DFT results

formula	symmetry	system	theory	remark	result
LuPt2Si	Pnma	r2SCAN structure, axes c < b < a	r2SCAN	-	average Fermi velocity 4.52 ×10⁵ m/s
gaseous LuBr2⁺	-	singlet, cation of: lutetium dibromide	ωB97X-D3(BJ)	-	distance from central Lu to ligand Br 2.441 Å; θ(Br–Lu–Br) 116 deg
dissociative ionization of gas-phase WF<sub>4</sub>(NH<sub>2</sub>) by electron impact to give WF<sub>3</sub>(NH<sub>2</sub>)⁺ + F + 2e⁻	-	-	B2GP-PLYP-D3(BJ)//ωB97X-D3(BJ)	not checked against measurements	0 K thermochemical limit for the reaction 13.02 eV
N(CH<sub>3</sub>)<sub>3</sub>* + O* -> CH<sub>3</sub>N(CH<sub>2</sub>)CH<sub>3</sub>* + OH* on W (110)	-	-	rev-vdW-DF2	-	C-H separation at the saddle point for the dissociating bond 1.50 Å; H-O separation at the saddle point for the nascent bond 1.17 Å; magnitude of the TS imaginary frequency with the slab atoms held fixed 1087 cm^-1; net Bader charge of the adsorbate at the transition state -1.09 e; zero-point vibrational energy correction to the forward reaction barrier -0.15 eV
silicon (001) (clean, 2x1 reconstruction)	-	band of the Ge-Si stretch of SiH2 bonded to Ge and Si (mixed with the rock of SiH2 bonded to Ge and Si; rock of SiH3 bonded to Si; 2 modes per cell) at the reacting site after the step Si2H6(g) → Si2H5* + H* (at neighbouring atoms of two dimers in one row (bare Si and bare Ge)), simulation cell of 2.4 nm²	r²SCAN+rVV10	not checked against measurements; this method's intensities are noisy on Si and Ge, and weak ones by twofold or more; the product may have lower forms	infrared intensity per cell for polarization perpendicular to the surface 0.4 km/mol
amorphous Ga-Zn-O with Ga:Zn = 2:1	-	O atom (bonded to 2 Ga and 1 Zn; 3.37 Å from the defect) at interstitial H (charge -1; as a hydroxyl; nearest metals Ga at 2.4 Å, Zn at 2.4 Å, Ga at 2.7 Å, Ga at 2.9 Å and Ga at 2.9 Å)	LAK on r²SCAN geometries	such values missed their lab check; a learned potential made the glass; metals trap two of the electrons, and in HSE06 such forms are almost never as stable as charge +1; includes a lasting rearrangement of the glass	¹⁷O quadrupolar coupling constant C_Q 5.57 MHz
gas-phase dissociative electron capture by [AlH<sub>3</sub>(thf)] producing a free H atom and [AlH<sub>2</sub>(thf)]⁻ in the form of a weakly bound ion–molecule complex	-	thf: tetrahydrofuran	ωB97M-V//ωB97X-D3(BJ)	not checked against measurements	0 K thermochemical limit for the reaction 3.29 eV
Co/Ni(111) (single adatom, 1.5% biaxial compression)	-	-	RPBE	-	nearest-neighbour distance to Ni at the saddle point for the most facile hop 2.24 Å; h<sub>TS</sub> of the easiest hop (zero at the clean surface's outermost atom) 1.77 Å; Bader charge in the transition state (TS) of the easiest hop 0.21 e; adatom local spin magnetic moment, magnitude, by Hirshfeld analysis at the saddle of the minimum-barrier hop 2.24 μB